When C2H4 adsorbed on amorphous HfO2 with 6.7 OH per nm² (coverage 0.84 per nm², intact) is calculated with r2SCAN+rVV10 (remark: one small patch, and a learned potential made the glass), the q_ads (Bader, net) is 0.02 e and the adsorbate-induced shift of the vacuum level is -0.09 eV.

We ran r2SCAN+rVV10 on ZrCl4 on clean In0.5Ga0.5As(110) (0.69 intact molecules per nm²) (remark: the alloy is an ordered stand-in) and found that its q_ads (Bader, net) is -0.28 e and its adsorbate-induced shift of the vacuum level is 0.39 eV.

When MoO2(NH2)Cl adsorbed on Mo/N-terminated β-Mo2N(001) is calculated with rev-vdW-DF2, the total net Bader charge summed over the adsorbate atoms is -1.44 e, the work function shift on adsorption at 1 adsorbate per 1.08 nm² is 0.18 eV and the highest-frequency harmonic mode of the adsorbate is 3453 cm⁻¹.

We ran rev-vdW-DF2 on SiBr2Cl adsorbed on Si-terminated tetragonal MoSi2(112) and found that its total net Bader charge summed over the adsorbate atoms is -0.30 e, its work function shift on adsorption at 1 adsorbate per 1.24 nm² is 0.42 eV and its highest-frequency harmonic mode of the adsorbate is 522 cm⁻¹.

When ZnEt2 adsorbed on W(110), with half a layer of O in threefold hollows (2×1) (0.88 intact molecules per nm²) is calculated with r2SCAN+rVV10 (remark: at best metastable, as a reacted form is lower in r2SCAN+rVV10), the q_ads (Bader, net) is -0.03 e and the change in work function on adsorption (ΔΦ) is -0.46 eV.

We ran rev-vdW-DF2 on cyclo-C(O)CCHCH2CCHCHCH2_ads at the Rh(211) surface and found that its total net Bader charge summed over the adsorbate atoms is -0.76 e, its work function shift on adsorption at 1 adsorbate per 1.07 nm² is -0.92 eV and its highest-frequency harmonic mode of the adsorbate is 3067 cm⁻¹.

We ran r2SCAN+rVV10 on HBr adsorbed on Si(100)-(2×1) with one NH2 and one H per dimer, all NH2 on the same side of the row (0.85 intact molecules per nm²) (remark: at best metastable, as a reacted form is lower in r2SCAN+rVV10) and found that its q_ads (Bader, net) is -0.03 e and its adsorbate-induced shift of the vacuum level is 0.12 eV.

We ran r2SCAN+rVV10 on CH3 on clean CoSi2(111) with a Si-Co-Si trilayer termination (0.91 intact molecules per nm²) and found that its q_ads (Bader, net) is -0.63 e, its change in work function on adsorption (ΔΦ) is -0.27 eV and its adsorbate magnetic moment, Hirshfeld spin analysis, magnitude is 0.00 μ_B.

When CH3C(CH2)CH2 on Ru(10-15) is calculated with rev-vdW-DF2, the total net Bader charge summed over the adsorbate atoms is -0.34 e, the work function shift on adsorption at 1 adsorbate per 1.35 nm² is -0.42 eV and the highest-frequency harmonic mode of the adsorbate is 3042 cm⁻¹.

When Pt(MeCp)Me3 adsorbed on β-Si3N4(0001) with 6.0 OH and 6.0 NH per nm² (0.67 intact molecules per nm²) is calculated with r2SCAN+rVV10 (remark: the surface is metastable, as it has a lower form), the q_ads (Bader, net) is 0.05 e and the adsorbate-induced shift of the vacuum level is -0.67 eV.

When Ti(CH3)2Cp adsorbed on Si-terminated C49-TiSi2(021) (axes a < c < b) is calculated with rev-vdW-DF2, the total net Bader charge summed over the adsorbate atoms is -0.08 e, the work function shift on adsorption at 1 adsorbate per 1.36 nm² is -0.70 eV and the highest-frequency harmonic mode of the adsorbate is 3155 cm⁻¹.

We ran r2SCAN+rVV10 on SiH4 on amorphous Al2O3 (7.2 F per nm²) (0.90 intact molecules per nm²) (remark: one small patch, and a learned potential made the glass; the surface is metastable, as it has a lower form) and found that its q_ads (Bader, net) is 0.04 e and its adsorbate-induced shift of the vacuum level is -0.49 eV.

We ran rev-vdW-DF2 on CCHCH2CHCCCH2CO on Ir(111) and found that its total net Bader charge summed over the adsorbate atoms is -0.75 e, its work function shift on adsorption at 1 adsorbate per 1.03 nm² is -0.89 eV and its highest-frequency harmonic mode of the adsorbate is 3038 cm⁻¹.

When dried amorphous SiO2 with strained, exposed Si sites, 1.4 free OH/nm² and adsorbed C2H4 (0.69 intact molecules per nm²) is calculated with r2SCAN+rVV10 (remark: one small patch, and a learned potential made the glass; the surface is metastable, as it has a lower form; at best metastable, as a reacted form is lower in r2SCAN+rVV10), the q_ads (Bader, net) is 0.03 e and the adsorbate-induced shift of the vacuum level is -0.06 eV.

When NiCp2 adsorbed on hydroxylated monoclinic ZrO2(-111), with 4.5 bridging OH per nm² (0.75 intact molecules per nm²) is calculated with r2SCAN+rVV10, the q_ads (Bader, net) is 0.04 e, the adsorbate-induced shift of the vacuum level is -0.30 eV and the adsorbate magnetic moment, Hirshfeld spin analysis, magnitude is 1.96 μ_B.

When HBr adsorbed on amorphous Si2N2O with 1.7 NH2, 3.4 OH and 3.4 NH per nm² (coverage 0.85 per nm², intact) is calculated with r2SCAN+rVV10 (remark: one small patch, and a learned potential made the glass; the surface is metastable, as it has a lower form; at best metastable, as a reacted form is lower in r2SCAN+rVV10), the q_ads (Bader, net) is -0.05 e and the adsorbate-induced shift of the vacuum level is 0.31 eV.

When iPrOH adsorbed on Co(0001), with a full layer of H in fcc hollows (coverage 1.19 per nm², intact) is calculated with r2SCAN+rVV10, the q_ads (Bader, net) is 0.00 e, the change in work function on adsorption (ΔΦ) is -0.26 eV and the adsorbate magnetic moment, Hirshfeld spin analysis, magnitude is 0.01 μ_B.

When MoO2Cl2 adsorbed on Mo(110) precovered with 10.7 H per nm² (1.12 nm² cell) is calculated with rev-vdW-DF2 (remark: the layer rearranges into a higher form than its reference, and a lower one may exist; it may split as it lands), the total net Bader charge summed over the adsorbate atoms is -2.08 e, the ΔΦ_ads is 0.16 eV and the highest-frequency harmonic mode of the adsorbate is 549 cm⁻¹.

When Al(CH3CH(CH2)CH3)I adsorbed on Al-terminated Al3Ti(110) is calculated with rev-vdW-DF2 (remark: some starts fell apart, so it may be short-lived), the total net Bader charge summed over the adsorbate atoms is -0.52 e, the work function shift on adsorption at 1 adsorbate per 1.4 nm² is 0.02 eV and the highest-frequency harmonic mode of the adsorbate is 3001 cm⁻¹.

We ran r2SCAN+rVV10 on HF adsorbed on bare Cu(100) (coverage 0.99 per nm², intact) and found that its q_ads (Bader, net) is -0.07 e and its change in work function on adsorption (ΔΦ) is 0.16 eV.

When HfCp(NMe2)3 adsorbed on bare RuAl(110) (1.00 intact molecules per nm²) is calculated with r2SCAN+rVV10 (remark: partly dissociated, with a bond stretched by over 18%; at best metastable, as a reacted form is lower in r2SCAN+rVV10), the q_ads (Bader, net) is -0.73 e and the change in work function on adsorption (ΔΦ) is -1.41 eV.

We ran rev-vdW-DF2 on AlH(CH3)2Br* on Al-terminated Al3Ta(110) and found that its total net Bader charge summed over the adsorbate atoms is -0.87 e, its work function shift on adsorption at 1 adsorbate per 1.4 nm² is 0.28 eV and its highest-frequency harmonic mode of the adsorbate is 3011 cm⁻¹.

We ran rev-vdW-DF2 on SiF2N(CH3)2 adsorbed on Ni/Si-terminated NiSi(111) and found that its total net Bader charge summed over the adsorbate atoms is -0.20 e, its work function shift on adsorption at 1 adsorbate per 1.16 nm² is -0.44 eV and its highest-frequency harmonic mode of the adsorbate is 3048 cm⁻¹.

When TaF5 adsorbed on a bare anatase TiO2(101) slab (0.86 intact molecules per nm²) is calculated with r2SCAN+rVV10, the q_ads (Bader, net) is -0.16 e and the adsorbate-induced shift of the vacuum level is 0.71 eV.